DFT results

| formula | symmetry | method | modulus of rigidity [GPa] | Young's modulus of elasticity [GPa] |
|---|---|---|---|---|
| CuIn6Rb | P4/mmm | r²SCAN | 20 | 51 |
| MgRhSi | Pnma | r²SCAN | 58 | 153 |
| MoZn5 | Cmmm | r²SCAN | 67 | 172 |
| Cu2Hf | P6/mmm | r²SCAN | 55 | 146 |